r²SCAN+rVV10, from the Fermi surface run on Bi2Sb (space group Pmma, #51) finished: ⟨ω_p⟩ = 5.95 eV
DFT (r2SCAN) run on Ru4Sn2TaY (space group I4_1/amd, #141) finished: D_calc = 11.29 g/cm^3, decomposition energy (negative if stable) = -70 meV/atom, cohesive energy per atom = 5.96 eV/atom
Boltzmann equation in PET-MAD, on a structure that the potential relaxed and DFT didn't run on magnesium gallium oxide (space group Fd-3m, #227), temperature: 300 finished: direction-averaged lattice thermal conductivity at 300 K from the phonon BTE with a machine-learning interatomic potential = 20.77 W/m-K, largest eigenvalue of the κ_l tensor at 300 K (MLIP + BTE) = 20.77 W/m-K, lowest directional lattice thermal conductivity at 300 K from the Boltzmann transport equation with a machine-learning interatomic potential = 20.77 W/m-K, κ_L,max/κ_L,min at 300 K (MLIP, BTE) = 1.00, orientation-averaged phonon thermal conductivity at 300 K excluding phonon-isotope scattering (BTE with MLIP force constants) = 21.06 W/m-K, MLIP-BTE average phonon linewidth normalized by frequency at 300 K = 1.47 %; vs expt.: thermal conductivity 16.26 W/(m K) (spinel, single crystal, 298 K)
r²SCAN+U run on B2FeO12P3 (space group C2, #5) finished: total magnetic moment per atom = 0.00 Bohr magnetons per atom
DFT (r2SCAN) run on Al3LiSi6 (space group Pmma, #51) finished: E_form = 0.02 eV/atom
hybrid DFT (HSE06) run on c-boron nitride, temperature: 300 finished: lattice thermal conductivity along the c axis at 300 K (BTE, HSE06) = 971.23 W/m-K, increase in lattice thermal conductivity on isotopic purification at 300 K (HSE06) = 120.5 %; vs expt.: thermal conductivity 740 W/(m K) (cubic, 296 K)
DFT (r2SCAN) run on HfNb4Ta3 (space group Im-3m, #229) finished: D_calc = 12.28 g/cm^3, decomposition energy (negative if stable) = 57 meV/atom, cohesive energy per atom = 6.94 eV/atom, N(E_F) = 1.45 per eV per atom
r²SCAN, for one domain at 0 K run on Li2LaAlSe4 (space group I-42m) finished: absolute c-axis piezoelectric strain coefficient d_33 = 0.0 pC/N
Meep, on r²SCAN run on Al4LaNaSi4 (space group P4/mmm, #123) finished: extinction ratio of the wire grid at 365 nm = 40.6 dB, WGP transmission T (λ = 365 nm) = 64 %
DFT (r2SCAN) run on Cu4Si (space group P213) finished: V/N = 11.7 Å^3/atom
r²SCAN+U run on CuReO4 (space group P3121) finished: modulus of rigidity (G) = 4 GPa, Young's modulus = 11 GPa
DFT (r2SCAN) run on AuGa6Y (space group P4/mmm, #123) finished: K_0 = 85 GPa
r²SCANh run on Cs2FeO4 (space group Pnma) finished: E_form = -1.48 eV/atom
DFT-PBEsol run on Ra3Bi4O12 (space group P4/mmm) finished: total magnetic moment per atom = 0.00 Bohr magnetons per atom
hybrid DFT (HSE06) run on Si3N4 (space group P2/m) finished: calculated direct band gap = 5.03 eV; vs expt.: Si3N4 (c (cubic), Fd-3m): band gap 4.8 eV
r²SCAN+U run on tusionite (B2MnO6Sn) finished: E_form = -2.38 eV/atom
DFT (r2SCAN) run on Mo4SiO8 (space group F-43m), gap: own, wavelength: 589, thickness: 500 finished: calculated energy of the absorption threshold above the fundamental gap = 0.30 eV, n(589 nm) = 4.04, refractive-index anisotropy at 589 nm = 0.000
Boltzmann equation in r²SCAN run on spinel nickel orthogermanate, temperature: 300 (remark: without scattering by spins) finished: average lattice thermal conductivity at 300 K from the Boltzmann transport equation with r2SCAN = 34.32 W/m-K, r2SCAN phonon thermal conductivity κ_ph in the direction of poorest heat conduction at 300 K = 34.3 W/m-K, κ_L,max/κ_L,min at 300 K (r2SCAN, BTE) = 1.00
DFT (r2SCAN) run on silver metasilicate (space group P2_12_12_1, #19) finished: D_calc = 6.01 g/cm^3, decomposition energy (negative if stable) = 13 meV/atom, cohesive energy per atom = 4.71 eV/atom; vs expt.: density 6070 kg/m³, or 6.07 g/cm³ (orthorhombic)
r²SCAN, harmonic run on Au3In5La2 (space group Cmc2_1, #36) finished: highest r2SCAN phonon frequency = 166 cm-1, r2SCAN frequency of the softest cell-doubling mode (imaginary shown as negative) = 19 cm-1, upper bound over lower bound of the lowest forbidden phonon frequency range (DFT-r2SCAN, 1 if there is none) = 1, square root of the one-axis MSD of gold atoms at 0 K calculated with the r²SCAN functional = 0.0371 angstrom, average vibrational frequency of Au (r2SCAN) = 76 cm-1, mean force constant of Au (r2SCAN) = 80 N/m
r²SCAN+rVV10, with independent particles run on Li6Cd5SnSb4 (space group I-4), gap: own, wavelength: 365, period: 100, width: 30, height: 150 finished: index of refraction of the film at 365 nm = 3.88, extinction coefficient κ of the film at a wavelength of 365 nm = 2.81
DFT (r2SCAN) run on As9Si13 (space group P2/m, #10), temperature: 300 finished: κ_L along c at 300 K (r2SCAN-BTE) = 17.75 W/m-K
DFT-PBEsol run on Ca2Lu3N4 (space group R-3m) finished: modulus of rigidity (G) = 36 GPa, Young's modulus = 94 GPa
Boltzmann equation in PET-OMat, on a structure that the potential relaxed and DFT didn't run on CuMgO4Pd2 (space group F222, #22), temperature: 300 finished: coherence fraction κ_C/κ_L at 300 K (MLIP, BTE) = 0.67 %, Γ_4ph/Γ_total of heat-carrying modes (300 K, BTE, ML potential) = 12.1 %, Λ at κ_cum/κ_L = 0.5 (MLP-based phonon BTE, 300 K) = 108.2 nm, lattice thermal conductivity along the a axis at 300 K from the Boltzmann transport equation with a machine learning interatomic potential = 31.34 W/m-K, phononic thermal conductivity κ_ph parallel to the crystallographic b axis at 300 K from the BTE with a machine learning potential (MLP) = 27.80 W/m-K, κ_L along c at 300 K (MLIP-BTE) = 28.98 W/m-K
DFT (r2SCAN) run on Nb4OTi2 (space group C2/m, #12) finished: total magnetic moment per atom = 0.00 Bohr magnetons per atom
r²SCAN+D4 run on HfI2 (space group P63/mmc) finished: E_form = -0.80 eV/atom
r²SCAN+rVV10 run on NaNbS2 (space group P6_3/mmc, #194) finished: D_calc = 4.25 g/cm^3, decomposition energy (negative if stable) = 5 meV/atom, cohesive energy per atom = 4.96 eV/atom
G₀W₀@r²SCAN run on Ge3Sc (space group Pm-3m, #221) finished: G0W0 quasiparticle lifetime of electrons 2 eV above the Fermi level = 8.6 fs, electron IMFP at 2 eV (G0W0) = 4.1 nm, electron IMFP at 5 eV (G0W0) = 0.8 nm, G0W0 hole lifetime at 2 eV = 12.0 fs, hole λ_inel (2 eV, G₀W₀) = 13.3 nm
DFT (r2SCAN) run on (110)-oriented B4ScW surface (space group Pbam, #55) finished: E_surf = 2.80 J/m^2
DFT (r2SCAN) run on (116)-oriented Ag4Li5Sb3 surface (space group I-4m2, #119) finished: E_surf = 0.50 J/m^2
Meep, on r²SCAN with the gap of HSE06 run on Ag2Se2SnTe (space group Cmc2_1, #36) finished: extinction ratio of the wire grid at 365 nm = 16.6 dB, WGP transmission T (λ = 365 nm) = 73 %
r²SCAN+rVV10 run on Ba9Cd4Sb8Te (space group Pmc21) finished: phonon thermal conductivity κ_ph in the direction where it is highest, from the Boltzmann equation with r2SCAN at 300 K = 0.70 W/m-K